First-principles data

formula; symmetry; case; method; result
HfWC; P3m1; -; GGA-PBEsol; "elastic modulus C13 143.9 GPa; elastic modulus C33 476.5 GPa; elastic modulus C44 105.2 GPa; Poisson's ratio ν_H in the Hill approximation 0.300; polycrystalline P-wave velocity 5.193 km s⁻¹; transverse wave speed c_T in a polycrystalline solid 2.775 km s⁻¹"
ordered AlP0.5Sb0.5; P3m1, #156; at 3 GPa; GGA-PBE; calculated smallest valence-to-conduction band gap at the same k-point 0.294 eV
Mg2TiGeO6; R3, #146; -; r2SCAN0; calculated energy band gap 6.28 eV
Al2Ga4P3As3; P1; -; r2SCAN meta-GGA; hole eff. mass (directional harmonic avg.) 0.225 m_e